Simulation summary

SrCaMgTeO6 (space group Cm) by r2SCAN => average nearest-neighbor distance around Sr (CN = 12) 2.792 Å, average nearest-neighbor distance around Ca (CN = 12) 2.785 Å